Calculated properties

hexagonal SZn (101̄0) (13.3 Å thick film) was studied in PBE0@PBE, where its valence band maximum below the vacuum level equals 7.23 eV. In the lab, SZn (phase not stated) shows an ionisation energy of 7.6 eV.
Within PBEsol, a free-standing 2D crystal of Br₂Ge is found to have a valence band maximum below the vacuum level of 6.37 eV.
Within r2SCAN+D4, a free-standing 2D crystal of Ga₂SeTe in R3m (number of layers: 2) (remark: doubtful) is found to have a valence band maximum below the vacuum level of 4.99 eV.
Within PBE, CuPt-ordered AsGa₂P (112̄0) in R3m (7.8 Å thick film) is found to have a valence band maximum below the vacuum level of 5.15 eV.
Within r2SCAN+D3(BJ), a sheet of BaSnF4 in P4/nmm (2 layers) is found to have a valence band maximum below the vacuum level of 5.93 eV.
Within r2SCAN+rVV10, a free-standing 2D crystal of Ga₃H₂P₃ in R3m (number of layers: 2) (remark: doubtful) is found to have a valence band maximum below the vacuum level of 2.73 eV.
A free-standing 2D crystal of bismuth iodide (BiI₃) was studied in PBE, where its valence band maximum below the vacuum level equals 6.60 eV.
Within PBEsol, the (112̄0) facet of calcium zinc antimonide (CaZn₂Sb₂) in P3̄m1 (8.8 Å thick film) is found to have a valence band maximum below the vacuum level of 4.00 eV.
Within HSE06@PBE, a sheet of TlI in Cmcm (1 layer) is found to have a valence band maximum below the vacuum level of 5.61 eV. When TlI (Cmcm) is measured, the ionisation energy is 5.6 eV (p-type).
A neutral vacancy on the Ti sublattice (V_Ti) in a sheet of titanium gallium chloride (TiGaCl₆) (32-atom simulation cell) was studied in PBEsol, where its valence band maximum below the vacuum level equals 7.68 eV.
ClI₂Na₃ (112̄0) in P3̄m1 (4.4 Å thick film) was studied in BLYP, where its valence band maximum below the vacuum level equals 5.55 eV.
alpha-NaFeO2-type BiKS₂ (112̄0) (8.3 Å thick film) was studied in PBE, where its valence band maximum below the vacuum level equals 4.49 eV.
rutile HfO₂ (001) (8.1 Å thick film) was studied in PBE, where its valence band maximum below the vacuum level equals 5.22 eV.
rutile GeO₂ (100) in P4₂/mnm (8.9 Å thick film) was studied in HSE06@PBE, where its valence band maximum below the vacuum level equals 9.82 eV.
A free-standing 2D crystal of P₂Si in Pbam (1 layer thick) was studied in r2SCAN+D3(BJ), where its valence band maximum below the vacuum level equals 5.60 eV.
Within r2SCAN+D4, a free-standing 2D crystal of bismuth sulfide (Bi₂S₃) in R3̄m (1 layer thick) is found to have a valence band maximum below the vacuum level of 6.65 eV.
Within HSE06, the (010) facet of scandium indium nitride (Sc₂InN₃) in Immm (6.9 Å thick film) is found to have a valence band maximum below the vacuum level of 4.50 eV.
Within PBE, the (112̄0) facet of Sr-Au-Bi compound SrAuBi in P6₃/mmc (9.8 Å thick film) is found to have a valence band maximum below the vacuum level of 3.83 eV.
Within r2SCAN, the (101̄0) facet of mercury zinc sulfide (HgZnS₂) in P6₃mc (10.2 Å thick film) is found to have a valence band maximum below the vacuum level of 5.70 eV.
The (11-20) surface of InGaAsSb in R3m (8.8 Å film) was studied in PBEsol, where its valence band maximum below the vacuum level equals 4.72 eV.
Within PBEsol, O₂Si (100) in Pna2₁ (10.2 Å thick film) is found to have a valence band maximum below the vacuum level of 6.92 eV. In experiments on O2Si (amorphous), the ionisation energy is 9.4 eV.
The (100) facet of zirconium oxide (ZrO₂) in P4₂/nmc (5.4 Å thick film) was studied in r2SCAN, where its valence band maximum below the vacuum level equals 4.94 eV.
The (010) facet of hafnium zirconium oxide (HfZrO₄) in Pc (15.7 Å thick film) was studied in PBEsol, where its valence band maximum below the vacuum level equals 7.31 eV.
monoclinic ClKO₃ (010) (8.4 Å thick film) was studied in revTPSS, where its valence band maximum below the vacuum level equals 6.63 eV.
The (001) facet of lutetium gallium oxide (LuGaO₃) in C2/m (6.0 Å thick film) was studied in PBEsol, where its valence band maximum below the vacuum level equals 6.42 eV.
Within HSE06@PBE, alpha-Cl₂Zn (110) (9.7 Å thick film) is found to have a valence band maximum below the vacuum level of 8.76 eV.
Within LDA, a sheet of Bi2Te3 in R-3m (3 layers) is found to have a valence band maximum below the vacuum level of 5.18 eV. Measurements on Bi2Te3 (R-3m) find an ionisation energy of 5.3 eV (photoemission threshold).
Within LDA, a sheet of 2H-SnS2 in P-3m1 (2 layers) is found to have a valence band maximum below the vacuum level of 6.89 eV. In the lab, SnS2 (P-3m1) shows an ionisation energy of 6.44 eV (single crystal, 300 K, slight surface contamination, possible band bending, XPS).
A free-standing 2D crystal of GeSb₂Se₄ in R3m (1 layer thick) was studied in LDA (remark: doubtful), where its valence band maximum below the vacuum level equals 5.75 eV.
Within PBE0@PBE, the (110) surface of zinc-blende CdS in F-43m (14.6 Å film) is found to have a valence band maximum below the vacuum level of 7.02 eV. Experimentally, CdS (phase not stated) has an ionisation energy of 6.7 eV (single crystal, (110) face, 1x1 surface).
Within PBE, CGe₂Si (112̄0) in P3m1 (7.2 Å thick film) is found to have a valence band maximum below the vacuum level of 4.71 eV.
The (101̄1) facet of akimotoite (MgO₃Si) (7.9 Å thick film) was studied in r2SCAN+rVV10, where its valence band maximum below the vacuum level equals 5.83 eV.